[ωB97M-V//ωB97X-D3(BJ)] gas-phase dissociative electron attachment e⁻ + ZnEt(OH) → ZnEt⁻ + OH (remark: not checked against measurements): thermochemical onset at 0 K = 3.54 eV
[PBE0-D3(BJ)//ωB97X-D3(BJ)] the gas-phase dissociative ionization e⁻ + tBuSH → StBu + H⁺ + 2 e⁻, parent molecule: tert-butanethiol (remark: not checked against measurements): thermochemical onset at 0 K = 17.24 eV
[PBE0-D3(BJ)//ωB97X-D3(BJ)] gas-phase dissociative ionization e⁻ + Ga(acac)3 → Ga(acac)2 + acac⁺ (rearranged) + 2 e⁻, acac: acetylacetonato (remark: not checked against measurements): thermochemical onset at 0 K = 12.36 eV
[PBE0-D3(BJ)//ωB97X-D3(BJ)] gas-phase ion-pair formation e⁻ + ZnMeEt → ZnMe⁻ + C2H5⁺ + e⁻ (remark: not checked against measurements): thermochemical onset at 0 K = 10.15 eV
[ωB97M-V//ωB97X-D3(BJ)] formation of the loosely bound complex GeCl3(NH3)⁻ and a free Cl atom by DEA to GeCl4(NH3) in the gas phase (remark: not checked against measurements): thermochemical onset at 0 K = -0.24 eV
[B2GP-PLYP-D3(BJ)//ωB97X-D3(BJ)] gas-phase ion-pair dissociation e⁻ + Zr(O)H2 → ZrH2⁺ + O⁻ + e⁻ (remark: not checked against measurements): thermochemical onset at 0 K = 13.63 eV
[r²SCAN-D4//ωB97X-D3(BJ)] dissociative (e,2e) reaction of gas-phase V(O)H3 leading to atomic O and rearranged VH3⁺ (remark: not checked against measurements): thermochemical onset at 0 K = 13.67 eV
[B2GP-PLYP-D3(BJ)//ωB97X-D3(BJ)] gas-phase dissociative ionization e⁻ + MoO(acac) → Mo(acac)⁺ + O + 2 e⁻, acac: acetylacetonato (remark: not checked against measurements; a ground state's spin is unsure): thermochemical onset at 0 K = 12.74 eV
[ωB97M-V//ωB97X-D3(BJ)] gas-phase dissociative ionization e⁻ + AlMe2(CH2tBu) → AlMe(CH2tBu)⁺ + CH3 + 2 e⁻ (remark: not checked against measurements): thermochemical onset at 0 K = 9.20 eV
[r²SCAN-D4//ωB97X-D3(BJ)] gas-phase ion-pair formation e⁻ + SeCl(OEt) → Se(OEt)⁺ + Cl⁻ + e⁻ (remark: not checked against measurements): thermochemical onset at 0 K = 7.56 eV
[B2GP-PLYP-D3(BJ)//ωB97X-D3(BJ)] Rh(OH) + Cl⁺ + 2e⁻ channel in the electron ionization of gas-phase RhCl(OH) (remark: not checked against measurements): thermochemical onset at 0 K = 16.35 eV
[PBE0-D3(BJ)//ωB97X-D3(BJ)] the gas-phase dissociative ionization e⁻ + RuCpEt(CO) → RuCpEt⁺ + CO + 2 e⁻ (remark: not checked against measurements): thermochemical onset at 0 K = 8.83 eV